- La<sub>2</sub>TeSeHF (space group Imm2, No. 44): DFT-HSE06 mean distance from F to its 3 nearest neighbours 2.436 Å